F diffusion along the Σ3 (110) twist grain boundary in bcc W; PBEsol (remark: the same calculation in r2SCAN missed its lab check); segregation energy referenced to the solute's lowest-energy site in bulk W (negative values favor segregation): -0.97 eV